DFT results

[DFT-r2SCAN] amorphous Hf0.7Y0.3O1.35N0.34/GaN gate stack (remark: a learned potential made the glass): density of the insulating layer = 7.996 g/cm^3, insulator ε∞ = 4.501
[r2SCAN+rVV10 with HSE06 band edges] SrBi2Ta2O9(100) (Cmc21)/Cu3NbS4(100) (P-43m) heterojunction: valence band step from Cu3NbS4 to SrBi2Ta2O9 = -1.41 eV, conduction band step from Cu3NbS4 to SrBi2Ta2O9 = -0.26 eV
[DFT-r2SCAN] crystalline Ti3Re on amorphous ZrO2 (remark: a learned potential made the glass): Φm of the separated electrode = 4.130 eV, unrelaxed work of separation = 4.458 J m-2
[DFT-HSE06] Ga2AsP(001) (P-4m2) [zincblende (100)]/ZnGeAs2(100) (I-42d) heterojunction, lattice match 3 (remark: not checked against measurements): valence band step from ZnGeAs2 to Ga2AsP = -0.28 eV, conduction band step from ZnGeAs2 to Ga2AsP = 0.44 eV
[r2SCAN+rVV10 with HSE06 band edges] AgGaS2(103) (I-42d)/AgAlS2(103) (I-42d) heterojunction, lattice match 4 (remark: not checked against measurements): valence band step from AgAlS2 to AgGaS2 = 0.32 eV, conduction band step from AgAlS2 to AgGaS2 = -0.60 eV
[r2SCAN+rVV10] Be(0001)/LiCl(001) (rock salt type) interface (remark: this method failed a lab check: a work of adhesion's change between two substrates): W_sep = 0.24 J m-2, work of adhesion Wad (at most 2γ_metal) = 0.24 J m-2, θc = 152 °
[DFT-r2SCAN] crystalline Ti3TaN4 on amorphous HfO2 (remark: a learned potential made the glass; this method failed its lab check): effective metal work function = 3.642 eV
[r2SCAN+rVV10] NaLuS2(10-14) (R-3m) with a Ta2AlC(0001) (P63/mmc) overlayer: shortest nearest-neighbour distance across the interface = 2.56 Å, interface dipole = 2.14 eV
[DFT-r2SCAN] Ta2B–diamond(001) interface: energy per unit interface area = 3.80 J m-2
[r2SCAN+rVV10 with HSE06 band edges] Rb2SnCl6(100) (Fm-3m)/RbCl(100) (Fm-3m) heterojunction: valence band step from RbCl to Rb2SnCl6 = -0.02 eV, conduction band step from RbCl to Rb2SnCl6 = -2.54 eV
[r2SCAN+rVV10] GaSb(110) (F-43m) with a Mg2PN3(100) (Cmc21) overlayer: W_sep = 0.37 J m-2, shortest nearest-neighbour distance across the interface = 2.95 Å, interface dipole = -0.43 eV
[r2SCAN with hybrid band edges] amorphous Ga0.7Hf0.3O1.65/GaN gate stack (remark: a learned potential made the glass): ΔEv (barrier for holes) = 1.33 eV